Computed values

r²SCAN+rVV10 predicts that Tl$_2$S$_5$ (thallium pentasulfide) (P2$_1$2$_1$2$_1$, orthorhombic) has an electron band mass of 1.40 m0.
r2SCAN gives MoO$_3$ (molybdenum trioxide) (Pm$\bar{3}$m, cubic) an electron band mass of 0.24 m0.
r²SCAN+U gives VP$_4$O$_{12}$ (P2$_1$, monoclinic) an electron band mass of 27.00 m0.
r2SCAN predicts that Tl2GeF6 (P-3m1) has an electron band mass of 0.56 m0.
r²SCAN+rVV10 predicts that RbCsSiO$_2$S (C2/m, monoclinic) has an electron band mass of 0.40 m0.
r2SCAN gives K3PdH3 (P42/mnm) an electron band mass of 0.71 m0.
r2SCAN gives MnAg$_4$Y$_3$S$_8$ (C2/m, monoclinic) an electron band mass of 0.42 m0.
r2SCAN predicts that CuYSe$_2$ (P1, triclinic) has an electron band mass of 0.60 m0.
r2SCAN gives AmBi$_2$O$_4$I (P4/mmm, tetragonal) an electron band mass of 0.24 m0.
r²SCAN+rVV10 predicts that AuK$_3$Cs$_2$P$_2$ (P6$_3$/mmc, hexagonal) has an electron band mass of 0.39 m0.
r2SCAN gives Os$_2$MgO$_6$ (P4$_2$/mnm, tetragonal) an electron band mass of 1.40 m0.
r2SCAN predicts that K$_3$GaF$_6$ (potassium hexafluorogallate) (R$\bar{3}$, rhombohedral) has an electron band mass of 0.56 m0.